Computed values

(010) TiGaSi surface in Cmcm
functional: PET-MAD
adsorption energy of whole CO by a learned potential, which relaxed the structures: -1.86 eV